Computed values

* hydroxylated α-Al2O3(0001) slab carrying 15.3 bridging OH groups per square nanometer of surface, surface Al atom (bonded to 6 O, and to Al of the adsorbate; 3.1 Å below the adsorbate-free surface's top heavy atom) beside the adsorbed product of the step O-H* + (O)2AlEt* → (O)3Al* + C2H6 (earlier: AlEt3 monomer binds at O-H and loses Et as C2H6, then the grafted group loses Et as C2H6 to another O-H), surface coverage 0.73 nm⁻²: r²SCAN ΔSCF on r²SCAN+rVV10 geometries (remark: its lab check passed, but had no case like this; the product may have lower forms) Al 2p3/2 chemical shift referenced to the substrate's own Al 2p3/2 line 0.12 eV, Al 2p3/2 CLS in the initial-state approximation, relative to the substrate peak 0.16 eV, final-state term of ΔE_B(Al 2p3/2) relative to the substrate peak -0.04 eV